Simulation summary

r2SCAN+U run on CrLi2Cl4 [C2/m] finished: electron effective mass = 3.00 electron masses
r²SCAN run on Al2AuAgO4 [P-6m2] finished: electron effective mass = 0.58 electron masses
r2SCAN+rVV10 run on SrCaBiI [R-3m] finished: electron effective mass = 1.10 electron masses
r²SCAN run on Ag4NaF7 [P1] finished: electron effective mass = 14.00 electron masses
r2SCAN+rVV10 run on CdAg2GeCl6 [R3] finished: electron effective mass = 0.90 electron masses
r2SCAN+rVV10 run on SnIn2Tl2Cl6 [C2/m] finished: electron effective mass = 0.46 electron masses
r2SCAN+rVV10 run on Na6SbP [P-6m2] finished: electron effective mass = 0.14 electron masses
r²SCAN run on beta-K2CO3 finished: electron effective mass = 0.60 electron masses
r2SCAN+U run on Sr10Mg4FeMo5O30 [P-1] finished: electron effective mass = 2.10 electron masses
r2SCAN+U run on V2NbTaO6 [R3] finished: electron effective mass = 3.90 electron masses
r²SCAN run on CaGeF4 [Amm2] finished: electron effective mass = 0.60 electron masses
r²SCAN run on Cr2BiCsO8 [P-3] finished: electron effective mass = 2.90 electron masses
r2SCAN+rVV10 run on SiP [C2/m] finished: electron effective mass = 0.50 electron masses
r²SCAN run on SnTl2K2O6 [C2/m] finished: electron effective mass = 0.37 electron masses
r2SCAN+rVV10 run on GaInSr2Se5 [Cmc2_1] finished: electron effective mass = 0.38 electron masses
r²SCAN run on GaTlTeO6 [P-31c] finished: electron effective mass = 0.19 electron masses